First-principles data

orthorhombic TiTaSi₄(110) (F222, orthorhombic), 4.1 Å film / DFT (LDA) (remark: doubtful) / D(E) averaged from about 0.2 eV below to about 0.2 eV above E_F: 0.705 states/eV per atom
B1 hafnium nitride(001), 9.1 Å film / DFT (PBE) / D(E) averaged from about 0.2 eV below to about 0.2 eV above E_F: 0.459 states/eV per atom
SrCu2Ga (R-3m) / PBE+D3(BJ) / D(E) averaged from about 0.2 eV below to about 0.2 eV above E_F: 0.474 states/eV per atom / avg. Fermi velocity v_F: 6.318 10⁵ m/s
monoclinic HfSnSe₃Te (Cm, monoclinic) / WC / D(E) averaged from about 0.2 eV below to about 0.2 eV above E_F: 0.285 states/eV per atom
AgCu2Sn (Cmcm), (001) surface, 6.6 Å film / DFT (PBEsol) (remark: doubtful) / D(E) averaged from about 0.2 eV below to about 0.2 eV above E_F: 0.376 states/eV per atom
3R-tantalum disulfide / PBE+D3(BJ) / D(E) averaged from about 0.2 eV below to about 0.2 eV above E_F: 0.734 states/eV per atom / avg. Fermi velocity v_F: 2.772 10⁵ m/s
Ba2N (R-3m), (11-20) surface, 9.9 Å film / rev-vdW-DF2 / D(E) averaged from about 0.2 eV below to about 0.2 eV above E_F: 0.453 states/eV per atom
ScRu, slab cut parallel to the (110) plane, about 9 Å thick, with Hf for the outermost Sc / DFT (r2SCAN) (remark: doubtful: the average over energy may be far from the value at the Fermi level itself, and can even change the other way) / D(E) averaged from about 0.2 eV below to about 0.2 eV above E_F: 0.860 states/eV per atom